an M-phase (P21/c) ZrO2 (-111) film with 3 layers of metal ions and vacuum on both sides (with 4 H2O taken up on each face per 44 Å² cell) was studied in r2SCAN+rVV10 (remark: not checked against measurements; some molecules are loosely bound and turn easily; sensitive to the arrangement of H), where its cation interlayer relaxation Δd_1,2 vs. bulk (counted from the higher-E_vac surface) equals -0.1 % and its cation interlayer relaxation Δd_2,3 vs. bulk (counted from the higher-E_vac surface) equals -0.2 %.
a free-standing (011) film of 8 cation layers cut from polar orthorhombic (Pca21) HfO2 (polar axis c, with 2 × (F⁻ added on the positive face and O replaced by F on the negative face) per 37 Å² cell) was studied in r2SCAN+rVV10 (remark: not checked against measurements; it may have no barrier to the lower form; only metastable), where its interlayer relaxation between cation layers 1 and 2 relative to the bulk (numbered from the positive polar surface) equals -15.5 %, its interlayer relaxation between cation layers 2 and 3 relative to the bulk (numbered from the positive polar surface) equals 3.7 %, its interlayer relaxation between cation layers 3 and 4 relative to the bulk (numbered from the positive polar surface) equals -5.1 %, its interlayer relaxation between cation layers 4 and 5 relative to the bulk (numbered from the positive polar surface) equals -3.7 %, its interlayer relaxation between cation layers 5 and 6 relative to the bulk (numbered from the positive polar surface) equals -3.9 % and its interlayer relaxation between cation layers 6 and 7 relative to the bulk (numbered from the positive polar surface) equals 1.6 %.
Within r2SCAN+rVV10, a freestanding Hf0.5Zr0.5O2 membrane with (001) faces and 6 cation layers, derived from the polar oIII polymorph (Pca2_1) (polar axis c, Hf and Zr in alternate planes, with 1 HCl taken up on each face per 26 Å² cell, faces named by its polarization as cut) (remark: not checked against measurements; the film left that phase as it relaxed, and what it became depends on the search) is found to have an interlayer relaxation between cation layers 1 and 2 relative to the bulk (numbered from the positive polar surface) of -8.8 %, an interlayer relaxation between cation layers 2 and 3 relative to the bulk (numbered from the positive polar surface) of 12.0 %, an interlayer relaxation between cation layers 3 and 4 relative to the bulk (numbered from the positive polar surface) of -9.1 %, an interlayer relaxation between cation layers 4 and 5 relative to the bulk (numbered from the positive polar surface) of 12.0 % and an interlayer relaxation between cation layers 5 and 6 relative to the bulk (numbered from the positive polar surface) of -8.8 %.